Calculated properties

crystal, space group, case, functional, remark, result
gaseous Ru(SiCl2F)F4, -, -, ωB97X-D3(BJ), "a species has a lower, rearranged form", permanent electric dipole moment (μ) 2.02 D
amorphous Al2O3 film on amorphous InGaZnO4, -, "N on O's site with added H (charge +5; spin moment 1 μB; 3.7 Å into the amorphous InGaZnO4 from the interface; nearest its centre are O at 0.7 Å, H at 1.0 Å and N at 1.0 Å) in a stack", PBEsol on HSE06 geometries, atoms' shifts narrowly missed their lab check; one small model of the interface; includes a wider rearrangement of the stack; an unsure alignment; atoms move off their sites, initial-state O 1s core-level shift (CLS) in binding energy due to the defect for a single atom at 3.6 Å from its centre (lower in value of 2 inequivalent sites there) 0.67 eV; initial-state O 1s BE shift due to the defect for the atom with the higher of 2 distinct values 3.6 Å from its center 0.78 eV; initial-state In 3d XPS shift produced by the defect at a single atomic site 3.6 Å from its center 0.60 eV; initial-state Zn 2p XPS shift produced by the defect at a single atomic site 3.6 Å from its center 0.65 eV; initial-state Ga 2p XPS shift produced by the defect at a single atomic site 3.7 Å from its center 0.71 eV
Rh, Fm-3m, "kink in the [1-10]-directed step bounding the (110) terrace, modeled as a stepped and kinked (15 17 -3) surface, not reconstructed, inter-kink distance = 8.0 Å, terrace width = 10.1 Å", r2SCAN+rVV10 on rescaled PBEsol geometries, "this method missed its lab check; not converged with the slab's thickness or the k-mesh; run without spin, though a magnetic state lies lower", "estimated mean separation of thermally excited kinks (25 °C, independent-kink approximation) 8400 nm; estimated mean separation of thermally excited kinks (200 °C, independent-kink approximation) 140 nm; estimated mean separation of thermally excited kinks (400 °C, independent-kink approximation) 18 nm"
bare (111)-oriented platinum surface, -, "ordered monolayer of the carboxylic acid C12H24O2 (R-COOH → RCOO* + ½ H2, R = undecyl), 4.28 molecules/nm², 2 per cell", rev-vdW-DF2, this kind of calculation missed its lab check; such changes were mostly too negative, work function difference (coated minus uncoated) -2.01 eV
H-terminated 4H-SiC(0001) with one H bonded to every topmost Si, -, "recoil ejection of SiH from the surface, kick 50° from the outward normal at a random open azimuth to the group SiH as a whole, which has 3 Si-C bonds to the surface and whose Si lies 1.49 Å below the highest atom, 0.98 nm² cell at 0 K, one trajectory after a recoil of 14.91 eV", r2SCAN molecular dynamics, -, largest substrate-atom displacement u_max at the instant the emitted SiH gets clear 0.27 Å
ordered In0.125Al0.875N, Cm, "substitutional H on the N site (HN), ordered alloy, Wyckoff 4b, NN: 3 Al + 1 In, d_avg = 1.92 Å", DD-RSH-CAM, a charge may not be stable, acceptor ionization energy (0/-) 5.10 eV; (0/-) thermodynamic transition level below the conduction band edge 0.11 eV
rhombohedral LaAlO3, -, "substitutional N on the O site paired with substitutional F on the O site (NO–FO), ground-state configuration in each charge state", HSE06, "rough, as the host's stress is far from linear; the supercell may bias an open shell's anisotropy; not checked against measurements", "dΔE_f/dε for (001) in-plane biaxial strain (positive in tension), q = +1, εF = 0 at the VBM -75 meV/%; dE_f/dε for uniaxial stress ∥ [100] (ε > 0 in tension, q = +1, EF = E_VBM, min. over orientations) -50 meV/%; max. dE_f/dε over orientations (uniaxial stress ∥ [100], tensile ε > 0, q = +1, EF = E_VBM) 12 meV/%"
amorphous Al2O3 on amorphous InGa3Zn2O8, -, "O atom (bonded to 1 H at 0.96 Å, 1 Al at 1.88 Å and 1 Ga at 1.97 Å; bonded to the added H; 0.4 Å into the amorphous Al2O3 from the interface) at an O vacancy with added 2 H (charge +2; 0.9 Å into the amorphous InGa3Zn2O8 from the interface) in a stack", HSE06 ΔSCF, atoms' shifts narrowly missed their lab check; one small model of the interface; includes a wider rearrangement of the stack, "O 1s BE shift (reference: mean peak position inside the amorphous Al2O3, defect absent) 0.78 eV"
amorphous In-Ga-Zn oxide (In:Ga:Zn = 10:1:1), -, "O atom (bonded to 3 In; 3.21 Å from the defect) at interstitial H (charge -1; as H on metal; nearest metals Zn at 1.8 Å, In at 1.9 Å, In at 2.9 Å, In at 3.3 Å and In at 3.4 Å)", HSE06 on r2SCAN geometries, such values missed their lab check; a learned potential made the glass; the structure isn't a minimum in HSE06; usually not the lowest form at this charge, ¹⁷O quadrupolar coupling constant C_Q 5.97 MHz
gaseous Hf(MeCp)2Me, -, name: methylbis(methylcyclopentadienyl)hafnium, binary-encounter-Bethe (BEB) theory on G0W0 levels//ωB97X-D3(BJ), not checked against measurements, peak electron-impact total ionization cross section (TICS) 40.0 Å²; electron energy at the ionization cross section maximum 68 eV
bare (111)-oriented copper surface, -, "C atom (bonded to 3 H and O; one of 4 alike) of intact adsorbed Ge(OMe)4, θ = 1.14 nm⁻²", r2SCAN on r2SCAN+rVV10 geometries, "at best metastable, as a reacted form is lower", C Bader charge (ground state) 0.60 e; initial-state C 1s CLS range over like atoms (max − min) 0.25 eV
amorphous oxide with a metal composition of In:Ga:Zn = 1:4:1, -, "O atom (of a hydroxyl; neighbours Zn at 1.90 Å (which has 4 O), Zn at 1.95 Å (4 O), Ga at 2.26 Å (5 O); H at 1.005 Å; 1.01 Å from the defect) at interstitial H (charge +1; as a hydroxyl; nearest metals Ga at 2.3 Å, Zn at 2.4 Å, Zn at 2.4 Å, Ga at 2.7 Å and Ga at 3.0 Å)", r2SCAN ΔSCF, "a learned potential made the glass; without the cell's charged background, about 0.2 eV higher per unit of positive charge", XPS chemical shift ΔEb of the O 1s level relative to its mean in the defect-free film 0.72 eV